{"formula": "MgO", "sg": "Fm3̄m", "case": "O-site C", "xc": "DD-RSH-CAM", "acceptor ionization energy (0/−1) [eV]": 5.21, "(0/−1) thermodynamic transition level below the conduction band edge [eV]": 3.36, "(−1/−2) thermodynamic transition level above the valence band edge [eV]": 6.30, "(−1/−2) thermodynamic transition level below the conduction band edge [eV]": 2.27}
{"formula": "ErKO₂", "sg": "R3̄m", "case": "H in an interstitial position", "xc": "HSE06", "remark": "4f levels left out", "(+1/−1) thermodynamic transition level above the valence band edge [eV]": 3.77, "(+1/−1) thermodynamic transition level below the conduction band edge [eV]": 1.87}